DFT results

Compound; Space group; Theory; Remark; ΔE_f [eV atom⁻¹]; experimental value
AlBGaP3; P3m1; PET-MAD-S 1.6 (machine-learned potential); -; -0.33; -
Se8Ta3W; Imm2; SevenNet-0 (machine-learned potential); doubtful: it includes the strain energy of another functional's geometry; -0.75; -
AuSbSSe; R3m; PBE+D3; -; -0.05; -
K3NiO7Si2; P6_3/mmc; PBE+U; -; -2.38; -
Cr2LiO10Te2; C2/m; PBE+U; -; -1.59; -
In2N5Sc2Y; R3m; DFT (PBEsol); doubtful: it includes the strain energy of another functional's geometry; -1.13; -
HfSe4Ti; I4_1/amd; DFT (PBE); -; -0.93; -
yttrium orthoscandate; R3c; SevenNet-0 (machine-learned potential); -; -3.57; -
BiFeTe3; Pm-3m; DFT (PBE); -; 0.29; -
YLuO3; Pm-3m; DFT (r2SCAN); -; -3.09; -
As2Ni2S3Se3; R3; r2SCAN+rVV10; -; -0.16; -
AgScSe2; P4/mmm; PET-OMat-S (machine-learned potential); -; -0.95; -
Hg2STe; Imma; DFT (PBE); -; -0.04; -
CoCuLiO2; Pnma; PBE+U; -; -1.35; -
plumbous oxide; P6_3/mmc; DFT (r2SCAN); -; -0.95; PbO (phase not stated): formation enthalpy -219.2 kJ/mol (298 K)
AuBiSSe; R3m; PW91; -; -0.13; -
Ge2PbSn; R3m; PET-OMAD-S (machine-learned potential); -; 0.16; -
epsilon-gallium monotelluride; -; PET-MAD-S 1.6 (machine-learned potential); doubtful: it includes the strain energy of another functional's geometry; -0.45; GaTe (C2/m): formation enthalpy -78 kJ/mol (298 K, calorimetry)
CGePbSn; P-4m2; DFT (r2SCAN); doubtful: it includes the strain energy of another functional's geometry; 0.77; -
cubic Na3SbSe4; I-43m; PET-OMAD-S (machine-learned potential); -; -0.70; -
AsCd; P6_3mc; DFT (PBE); -; 0.17; -
Al4SSe3; P3m1; PBE+D3(BJ); -; -0.72; -
BaMoO8Sr2Ti; R3m; DFT (PBEsol); -; -2.86; -
Ni3W4; Fmm2; revPBE; doubtful: it includes the strain energy of another functional's geometry; 0.10; -